First-principles data

| Formula | Case | Method | Remark | Layer spacing where the lower rhodium meets the niobium [Å] | Minimum Rh-Nb distance between the bottom Rh layer and the Nb layer [Å] |
|---|---|---|---|---|---|
| fcc-Rh(111)/bcc-Nb(110) (4 ML)/fcc-Rh(111) junction | listed from the bottom up, matched at 11:9:11 surface cells, strained by up to 0.4%, each crystal's close-packed rows turned from the last one's by 5° then 5°, the two leads aligned | DFT (r2SCAN) | an idealized interface | 2.23 | 2.62 |